First-principles data

formula, system, method, remark, ε(+1/0) relative to the valence band maximum of bixbyite In₂O₃ [eV]
H interstitial near the amorphous Al₂O₃/bixbyite In₂O₃(001) interface, "amorphous Al₂O₃ layer, 0.6 Å away from interface 2, bonded to 1 oxygen when the charge is +1 and to 2 aluminum when it is -1", r²SCAN, one site in one model; one charge is only metastable; the same calculation in HSE06 missed its lab check, 4.92